Simulation summary

Co5 Ir1 Ti2 V4 (Imm2); GGA-PBEsol; formation energy per atom: -0.24 eV per atom
Au3 Cu1 Pd2 Sn6 (P-3m1); GGA-PBEsol; formation energy per atom: -0.31 eV per atom
Hg3Zn2Te5 (Imm2); GGA-PBEsol; formation energy per atom: -0.24 eV per atom
Y2Pt6Si (C2/m); OFR2 (remark: doubtful: it includes the strain energy of another functional's geometry); formation energy per atom: -1.09 eV per atom
SrEu2Ag6Si6 (Fmmm); MACE-MPA-0 (machine-learned potential); formation energy per atom: -0.34 eV per atom
Cr2 Fe1 Pt1 Zr8 (C222); GGA-PBEsol; formation energy per atom: -0.15 eV per atom
I2 Nb1 S1 Se1 (P-1), isolated sheet, 1L; r2SCAN+D3(BJ); formation energy per atom: -0.82 eV per atom
Hf1 O8 Sn1 Zr2 (P-42m); AM05; formation energy per atom: -3.02 eV per atom
Mn1 O6 Pt2 (P-31m); rev-vdW-DF2; formation energy per atom: -0.97 eV per atom
In6CPN (P-1); GGA-PBEsol; formation energy per atom: 0.36 eV per atom
Co1 Si1 (C2/m); HSE (remark: doubtful: it includes the strain energy of another functional's geometry); formation energy per atom: -0.23 eV per atom; vs lab value: Co1 Si1 (P213): formation enthalpy -100 kJ/mol, or -0.52 eV/atom (298 K)
As2 S3 (C2); rev-vdW-DF2; formation energy per atom: -0.20 eV per atom; vs lab value: As2 S3 (orpiment, P21/c): formation enthalpy -83 kJ/mol (single crystal, 298 K)